Calculations on a neutral Te-on-Bi antisite defect in a sheet of BiSrTe2F (20-atom supercell) with r2SCAN yield a theoretical energy separation between the highest filled and lowest empty states of 0.000 eV.

With LDA, we obtain for a neutral S vacancy in PtPdSe2S2 (space group P21/c) (24-atom cell) a theoretical energy separation between the highest filled and lowest empty states of 0.097 eV.

With PBE+D3(BJ), we obtain for a neutral missing Ga atom (site 1 of 2) in monoclinic Al2Ga2BP5 (space group #8) (30-atom supercell) a theoretical energy separation between the highest filled and lowest empty states of 0.000 eV.

Calculations on monoclinic SiC (space group #12) with PBE+D3(BJ) yield a theoretical energy separation between the highest filled and lowest empty states of 0.000 eV.

With HSE06+D3(BJ), we obtain for B incorporated on the Zn sublattice (site 3 of 3) in trigonal Zn3Hg3S5Se (space group #156) (on 1 of 9 sublattice sites) a theoretical energy separation between the highest filled and lowest empty states of 0.000 eV.

Calculations on a neutral missing Mo atom (next to 3 S and 3 Te) in orthorhombic ordered MoS1.5Te0.5 (space group #31) (24-atom supercell) with rev-vdW-DF2 yield a theoretical energy separation between the highest filled and lowest empty states of 0.040 eV.

With PBE, we obtain for Bi substituting for Te in PbCdTe2 (space group R-3m) (1 in 14) a theoretical energy separation between the highest filled and lowest empty states of 0.000 eV.

With LDA, we obtain for Sb incorporated on the Se sublattice in hexagonal MoWSe2Te2 (space group #187) (25% Sb doping) a theoretical energy separation between the highest filled and lowest empty states of 0.000 eV.